First-principles data

| Compound | Space group | System | Functional | Remark | Result |
|---|---|---|---|---|---|
| amorphous SiO2 with 4.1 OH/nm² | - | reaction [C2H3O2]* + Ru(EtCp)2 → EtCp* + [C2H3O2]Ru(EtCp) (Ru(EtCp)2 = bis(ethylcyclopentadienyl)ruthenium) at a full inhibitor layer of acetic acid (bound by AcOH + OH* → C2H3O2* + H2O; 3.4 per nm²), 10 Pa gas pressure, 1.45 nm² cell | transition-state theory on r²SCAN+rVV10 | not checked against measurements; from a constrained structure, not a true saddle; one patch of a glass that a learned potential made; the slab has a lower form; with estimated vibrations | log10 of the net rate per site in s⁻¹ at 150 °C, ignoring competing reactions -32.7; log10 of the net rate per site in s⁻¹ at 250 °C, ignoring competing reactions -26.9; log10 of the net rate per site in s⁻¹ at 350 °C, ignoring competing reactions -23.1 |
| bare monoclinic ZrO2(-111) | - | C atom (bonded to 3 H and N; one of 4 alike) of intact adsorbed Hf(NEtMe)4, coverage 0.75 per nm² | PBEsol ΔSCF on r²SCAN+rVV10 geometries | its lab check passed, but had no case like this | C 1s BE (vs. E_vac of the adsorbate-free surface, one-point calibration to experiment) 289.95 eV |
| the gas-phase oxidative addition Ni(PF3)3 + H2 → NiH2(PF3)3 | - | - | r²SCAN-D4//ωB97X-D3(BJ) | the same calculation in ωB97M-V missed its lab check on transition metals' reaction enthalpies; a species has a lower, rearranged form | heat of reaction ΔH at 298 K -22.1 kJ mol⁻¹ |
| Si-terminated hexagonal MoSi2(10-11) with adsorbed MoO2I | - | - | optB88-vdW//rev-vdW-DF2 | the same calculation in rev-vdW-DF2 missed its lab check on binding energies | ΔG_ads (harmonic approximation, 200 °C, 10 Pa) -3.39 eV; ΔG_ads (harmonic approximation, 300 °C, 10 Pa) -3.08 eV; ΔG_ads (harmonic approximation, 400 °C, 10 Pa) -2.78 eV |
| rutile-structured TiO2 | - | (101) film at +0.5% biaxial strain, space group P1, the ideal rutile cell's axes, single domain at 0 K and fixed strain | PBEsol | the same calculation in r2SCAN+rVV10 missed its lab check; its symmetry isn't settled; undoped rutile TiO2 comes out much too soft | smallest eigenvalue of the static dielectric tensor 229; second-largest eigenvalue of the total (electronic + ionic) dielectric tensor 243; largest eigenvalue of the static dielectric tensor 780 |
| 6-atom Mo nucleus on a Rh(111) substrate | - | most stable configuration found, no reaction with the surface | r²SCAN+rVV10 | this method missed its lab check; rests on an intact structure that is metastable against reacting with the surface; the program warned about an electronic state; the slab's magnetism may be an artefact | binding energy relative to separate adsorbed clusters of 4 and 2 atoms (positive if bound) 1.17 eV |
| diamond cubic Si | Fd-3m | Al on Si's site next to N on Si's site, in its lowest form at each charge | DD-r²SCAN | - | relaxation volume in charge state -1 with the Fermi level at the valence band maximum -14.0 Å^3; relaxation volume at charge -1, Fermi level at the bottom of the conduction band -11.3 Å^3; lower bound over defect orientations of the formation energy change per unit tensile biaxial strain in the (001) plane, charge -1, Fermi level at VBM 92 meV/%; largest (most positive) strain derivative of the formation energy among defect orientations, (001) biaxial tension, charge state -1, Fermi level at the valence band maximum 145 meV/%; dE_f/dε for uniaxial stress ∥ [110] (ε > 0 in tension, q = -1, EF = E_VBM, min. over orientations) -14 meV/%; max. dE_f/dε over orientations (uniaxial stress ∥ [110], tensile ε > 0, q = -1, EF = E_VBM) 116 meV/% |
| cubic Cu-Zn compound CuZn | #221 | shear displacement of 1/2[1-11] across the (110) slip plane | r2SCAN | - | slip vector magnitude 2.528 Å |
| gallium–selenium neutral-atom pair in isolation | - | projectile: Se, target: Ga at rest, energy: lab frame, scattering: classical, potential: repulsive part, state: lowest found | scalar-relativistic r²SCAN | not checked against measurements | nuclear stopping power per unit atomic number density at 213 eV 401 eV Å²; nuclear stopping power per unit atomic number density at 640 eV 758 eV Å²; nuclear stopping power per unit atomic number density at 2133 eV 1430 eV Å²; nuclear stopping power per unit atomic number density at 6398 eV 2210 eV Å² |
| TiF2 adsorbed on Al-terminated Al3Ti(110) | - | - | r²SCAN+rVV10//rev-vdW-DF2 | the same calculation in rev-vdW-DF2 missed its lab check | formation energy, ΔE_form, using solid Ti, HF gas and H2 gas as references -4.03 eV |
| bare Ru(0001) slab | - | tricarbonyl(trimethylenemethane)ruthenium adsorbed on a full inhibitor layer of trimethoxy(propyl)silane (bound by Si(nPr)(OMe)3 → SiC6H15O3* + ½ H2; 1.9 per nm²), less one molecule per cell,, in-plane cell area 1.57 nm² | transition-state theory on rev-vdW-DF2//r²SCAN+rVV10 | not checked against measurements; with estimated vibrations | activation energy for molecular desorption from the Arrhenius equation at 250 °C 0.83 eV; common logarithm of k_des in s⁻¹ for the molecularly adsorbed species leaving intact at 150 °C 8.2; common logarithm of k_des in s⁻¹ for the molecularly adsorbed species leaving intact at 250 °C 10.2; common logarithm of k_des in s⁻¹ for the molecularly adsorbed species leaving intact at 350 °C 11.4 |
| 3C-SiC | #216 | carbon–silicon divacancy (V(C)–V(Si)), 3C polytype, charge 0, spin 1, about C3v symmetry, nucleus: Si with 4 C at 1.88 to 1.89 Å, 4.72 Å from the atom with the most spin, mean of 3 alike | HSE06 | - | N↑ − N↓ in the atom's Voronoi cell -0.001 electrons |
| (10-14) NiCl2 surface | - | reaction Ni* + 2 Cl* + CNCH3(g) → Ni vacancy + NiCl2(CNCH3)(g) at a top Ni atom (originally bonded to 5 Cl), 1.44 nm² slab cell | rev-vdW-DF2//r²SCAN+rVV10 | not checked against measurements; another spin state is close in energy | overall ΔE per removed atom 1.47 eV |
| wurtzite-structure AlN with 25% of its cation sites occupied by In | - | zero stress, one Al36In12N48 SQS supercell, coherent switching path through the planar layered-hexagonal structure | HSE06 on r²SCAN+rVV10 geometries | not checked against measurements | switching barrier Eb 333.4 meV per formula unit |
| cubic Au-Al compound AuAl2 | #225 | 0.2 at.% Au-rich | RPBE + dilute-defect thermodynamics | the same calculation in r2SCAN missed its lab check on diffusion in compounds; a lower path may exist | total effective activation energy for diffusion by vacancy pairs (divacancies) at 300 °C, formation plus migration 4.26 eV |
| gas-phase dissociative ionization e⁻ + SiH2(OMe2) → SiH2⁺ + Me2O + 2 e⁻ | - | - | ωB97M-V//ωB97X-D3(BJ) | not checked against measurements | thermodynamic threshold (T = 0 K) 9.87 eV |